[r2SCAN+U] NiMnAl2O6 [R-3]: calculated direct gap Eg^dir = 1.42 eV
[HSE06] Cu2BeSiS4 [I-4]: calculated direct gap Eg^dir = 3.01 eV
[r2SCAN] B₆CaO₁₀ [Pm, no. 6]: calculated direct gap Eg^dir = 5.41 eV
[r2SCANh] Cl₄LiRbZn [I-4, no. 82]: calculated direct gap Eg^dir = 6.38 eV, mass per unit volume = 2.48 g/cm3, formation energy with respect to competing phases = 6 meV atom⁻¹
[HSE06] AgGeI₃ [P3m1, no. 156]: calculated direct gap Eg^dir = 1.19 eV
[HSE06] KAg2TaSe4 [Ama2]: calculated direct gap Eg^dir = 2.43 eV
[HSE06] Na2AgAuS2 [C2/c]: calculated direct gap Eg^dir = 3.08 eV
[HSE06] CuLuS₂ [Cm, no. 8]: calculated direct gap Eg^dir = 2.60 eV
[HSE06] AlTe₂Tl [I4/mcm, no. 140]: calculated direct gap Eg^dir = 1.10 eV
[vdW-DF-cx] rhombohedral perovskite Br₃CsGe: calculated direct gap Eg^dir = 0.75 eV
[r2SCAN] Cr₂FeSe₄ [C2/m, no. 12]: calculated direct gap Eg^dir = 0.71 eV
[r2SCAN] TlCuCdS2 [I-4m2]: calculated direct gap Eg^dir = 1.02 eV
[r2SCAN] CuF₆Pd₂ [P2₁/c, no. 14]: calculated direct gap Eg^dir = 0.95 eV
[r2SCAN] FeZrF6 [R-3]: calculated direct gap Eg^dir = 1.10 eV
[r2SCAN] NaO₃Sb [C2/m, no. 12]: calculated direct gap Eg^dir = 3.49 eV; vs experiment: NaO3Sb (ilmenite, R-3): band gap 3.6 eV
[HSE06] Cr₂O₅Ti [C2/c, no. 15]: calculated direct gap Eg^dir = 3.22 eV